When N on O's site in amorphous In-Ga-Zn oxide (In:Ga:Zn = 2:2:1) (at an O site originally bonded to Ga at 1.83 Å, Zn at 1.99 Å, In at 2.18 Å, Fermi level at the conduction band minimum, against ½N2 and ½O2) is calculated with HISS (remark: a learned potential made the glass; not checked against measurements, and a related check on crystals missed; a single hole may be bound too weakly; one site in one model), the energy required to form the defect in charge state 0 is 4.89 eV.
We ran rev-vdW-DF2 on Al/Ir-terminated IrAl(110) with adsorbed Ir(CH<sub>2</sub>CHCH<sub>2</sub>)<sub>2</sub> (remark: this method missed its lab check; a bond is so stretched that an adsorbate may be little more than its pieces; some starts fell apart, so it may be short-lived) and found that its ΔE<sub>f</sub> (vs. Ir(s), CH<sub>4</sub>(g), H<sub>2</sub>(g)) is 5.33 eV.